Simulation summary

| crystal | space group | system | functional | remark | work function [eV] |
|---|---|---|---|---|---|
| BaZn2Sb2 | P4/nmm | (100) surface, 5.0 Å film | BEEF-vdW | - | 4.1 |
| SrTcO3 (strontium technetium oxide) | C2/m, no. 12 | (001)-oriented surface, thickness t = 12.3 Å | r²SCAN | - | 3.9 |
| intermetallic Au3Ag6In2 | C2/m, no. 12 | (100)-oriented surface, thickness t = 8.7 Å | PBEsol | - | 4.4 |
| intermetallic Ca4Ag2Ga | R-3m, no. 166 | (10-11)-oriented surface, thickness t = 13.1 Å | r²SCAN+D3(BJ) | - | 2.7 |
| Li2CdGe | Fm-3m | (110) surface, 6.7 Å film | r²SCAN | doubtful | 4.0 |
| HfTi2O | - | (100) film, about 9 Å thick (on the ordered crystal's own axes) | HSEsol+SOC | - | 4.1 |
| LuCu2Si2 | I4/mmm | (100) surface, 5.8 Å film | HSEsol+SOC | - | 4.4 |
| RuCo2Cu | I-4m2 | (100) surface, 5.3 Å film | rMS-RPBEl | - | 4.4 |
| ordered MoGe0.5Si1.5 | P4mm, no. 99 | (110)-oriented surface, thickness t = 6.8 Å | rev-vdW-DF2 | - | 4.5 |
| TaFeB4 (tantalum iron boride) | P6/mmm, no. 191 | (11-20)-oriented surface, thickness t = 6.2 Å | r²SCAN | doubtful: the cells may be in different spin or electronic states, so their differences needn't come from the stated change | 4.9 |
| intermetallic CoNi2Zn | I4/mmm, no. 139 | (100)-oriented surface, thickness t = 3.5 Å | PBEsol | - | 4.7 |
| Ti2Pd3 | Cmcm | (110) surface, 17.8 Å film | PBEsol | - | 4.0 |
| Y3Te2Se | I4/mmm | (100) surface, 8.4 Å film | GAM | - | 3.2 |
| Ti2GaN (titanium gallium nitride) | R3m, no. 160 | (11-20)-oriented surface, thickness t = 4.4 Å | HSE06 | - | 3.5 |
| LaCuRhGe2 (lanthanum copper rhodium germanide) | I-4m2, no. 119 | (100)-oriented surface, thickness t = 4.2 Å | HSE06 | - | 3.7 |
| intermetallic Cu2Sn3 | - | (0001)-oriented slab, ~13 Å thick, outermost Sn replaced by Al | MVS | - | 4.3 |